Calculations on a Sb-on-Bi substitution (Sb$_{\mathrm{Bi}}$) (next to 6 Te) in trigonal GeBi$_{4}$STe$_{6}$ (space group P-3m1) (1/12 substitution) with r2SCAN+rVV10 yield a lattice constant a of 4.296 angstrom, a unit-cell edge length c of 24.08 angstrom, a doped-site bond distance d$_{avg}$, averaged over the 6 nearest neighbours of 3.100 angstrom and a relative variation of the volume per atom of -0.341 %.
Calculations on a (100) film of Ba2CdB2O6 (about 8 Å thick, with Sr for the outermost Ba) with PBEsol yield a ⟨d$_{NN}$⟩ of 1.696 angstrom, a z$_{max}$ − z$_{min}$ of the atomic positions of 7.962 angstrom and a minimum distance d$_{min}$ from a substitution site to any atom in the rest of the slab of 2.537 angstrom.
With r2SCAN+rVV10, we obtain for tetragonal MoRh$_{2}$Zn(110) (space group P4/mmm) (slab thickness = 7.9 Å) (remark: doubtful: it includes the strain energy of another functional's geometry) a surface energy per unit area of 2.75 J/m².
With vdW-DF-cx, we obtain for the (001) facet of IrK₂Cl₂Br₄ (space group C2/m) (11.7 Å film) a density of states within about 0.2 eV of the Fermi energy of 0.956 states/eV per atom and a largest local spin magnetic moment μ$_{spin}$ of 0.001 μB.
With r2SCAN, we obtain for a Fe-on-In substitution (Fe$_{\mathrm{In}}$) (site 2 of 4) in monoclinic In$_{4}$NAs$_{3}$ (space group P2$_{1}$) (1/16 substitution) a lattice constant a of 7.146 angstrom, a cell parameter along the b axis of 7.035 angstrom, a unit-cell edge length c of 7.142 angstrom, a doped-site bond distance d$_{avg}$, averaged over the 2 nearest neighbours of 2.029 angstrom and a relative variation of the volume per atom of -1.266 %.
With r2SCAN, we obtain for neutral interstitial Hf (Hf$_{\mathrm{i}}$) in trigonal ordered Hf$_{0.8}$Zr$_{0.2}$S$_{1.8}$Se$_{0.2}$ (space group P3m1) (60-site supercell, all Δμ = 0 relative to the elemental phases) (remark: doubtful: it includes the strain energy of another functional's geometry) a formation enthalpy of -0.97 eV.
With PBEsol, we obtain for a neutral Rh vacancy (V$_{\mathrm{Rh}}$) (site 1 of 4) in tetragonal MnFe$_{2}$Rh$_{9}$ (space group P4/mmm) (48-atom supercell) (remark: not the ground state) a density of states within about 0.4 eV of the Fermi energy of 1.224 states/eV per atom, a spin polarisation in the vicinity of the Fermi level of 25.00 % and a largest local spin magnetic moment μ$_{spin}$ of 2.927 μB.
With PBEsol, we obtain for trigonal Ge$_{3}$Si$_{2}$C(11-20) (space group P3m1) (slab thickness = 5.5 Å) a density of states within about 0.2 eV of the Fermi energy of 0.224 states/eV per atom.